DD-r2SCAN predicts that Nb on Hf's site next to Si on Hf's site in monoclinic HfO2 [P21/c] (in its lowest form at each charge) (remark: not checked against measurements) has a lowest principal value of the elastic dipole (positive if it expands the crystal) (charge +1, Fermi level at the valence band top) of -22.3 eV, a middle principal value of the elastic dipole (positive if it expands the crystal) (charge +1, Fermi level at the valence band top) of -4.0 eV and a highest principal value of the elastic dipole (positive if it expands the crystal) (charge +1, Fermi level at the valence band top) of -0.3 eV. r2SCAN gives a pair made of a Mg-for-Si substitution and a vanadium-for-Si substitution in 4H-silicon carbide [P6$_{3}$mc] (lowest formation energy configuration for each q) (remark: not checked against measurements) a lowest principal value of the elastic dipole (positive if it expands the crystal) (charge -1, Fermi level at the valence band top) of 12.7 eV, a middle principal value of the elastic dipole (positive if it expands the crystal) (charge -1, Fermi level at the valence band top) of 13.9 eV and a highest principal value of the elastic dipole (positive if it expands the crystal) (charge -1, Fermi level at the valence band top) of 14.6 eV. HSE06 gives Al on Ge's site next to a vacancy of O in α-quartz GeO2 [P3121] (in its lowest form at each charge) (remark: the supercell may bias an open shell's anisotropy; not checked against measurements) a lowest principal value of the elastic dipole (positive if it expands the crystal) (charge 0) of -2.5 eV, a middle principal value of the elastic dipole (positive if it expands the crystal) (charge 0) of -0.3 eV and a highest principal value of the elastic dipole (positive if it expands the crystal) (charge 0) of 4.6 eV.